DFT results

crystal & space group & theory & E_f [eV per atom] \\
\hline
Cs2Se6O12(SeO4) & P3 & r2SCAN meta-GGA & -0.89 \\
TeS₂ & P3̄m1, trigonal & vdW-DF-cx & 0.02 \\
NbGaAl4 & P6322 & r2SCAN meta-GGA & -0.20 \\
PbSn2GeTe4 & Cm & r2SCAN+rVV10 & -0.26 \\
tantalum aluminum boride TaAlB₄ & P6/mmm, hexagonal & r2SCAN meta-GGA & -0.39 \\
Na₂Hg₇ intermetallic & R3̄m, rhombohedral & r2SCAN meta-GGA & -0.18 \\
CrPd intermetallic & Cmcm, orthorhombic & r2SCAN meta-GGA & -0.04 \\
BaSr₂Ge₃O₉ & P1̄, triclinic & r2SCAN meta-GGA & -2.53 \\